Simulation summary

Task: estimate the r2SCAN on HSE06 geometries result for a pair made of carbon replacing oxygen and silicon replacing zirconium (C_O–Si_Zr) in baddeleyite (zirconium dioxide) (charge +3, spin 1/2, on the O site with 3 Zr at a mean 2.09 Å, about C1 symmetry, nucleus: Zr with 7 O at 2.03 to 2.35 Å, 3.37 Å from the atom with the most spin) (remark: the isotropic part is numerically unsure by about 3 MHz; the isotropic part lacks core polarization; in a test radical the isotropic part was over 25% off the all-electron value).
Answer: isotropic component of the ⁹¹Zr hyperfine tensor -4.82 MHz

Task: estimate the r2SCAN on HSE06 geometries result for a pair made of aluminum replacing hafnium and nitrogen replacing oxygen (Al_Hf–N_O) in ordered Hf0.5Zr0.5O2 [#7] (polar orthorhombic phase, Hf and Zr in alternate (001) planes, charge -1, spin 1/2, on the O site with 2 Hf and 1 Zr at a mean 2.11 Å, about C1 symmetry, nucleus: Zr with 6 O at 2.01 to 2.34 Å and 1 N at 2.25 Å, 2.25 Å from the atom with the most spin) (remark: this charge is never the stable one; the isotropic part is numerically unsure by about 3 MHz; the isotropic part lacks core polarization; in a test radical the isotropic part was over 25% off the all-electron value).
Answer: isotropic component of the ⁹¹Zr hyperfine tensor 9.41 MHz

Task: estimate the r2SCAN on HSE06 geometries result for Si on Hf's site next to Zr on Hf's site in HfO2 [Pca21] (charge +1, spin 1/2, about C1 symmetry, nucleus: Zr with 7 O at 2.00 to 2.71 Å, part of the defect, 2.71 Å from the atom with the most spin) (remark: the isotropic part is numerically unsure by about 3 MHz; the electron may be partly the host's own; the isotropic part lacks core polarization; in a test radical the isotropic part was over 25% off the all-electron value).
Answer: isotropic component of the ⁹¹Zr hyperfine tensor 2.56 MHz